{"compound": "L12 Zn3Ti", "system": "nonmagnetic calculation", "method": "DFT (r2SCAN)", "ρ_calc [g/cm^3]": 6.95, "cohesive energy E_c [eV per atom]": 2.49, "density of states at the Fermi level [per eV per atom]": 0.745}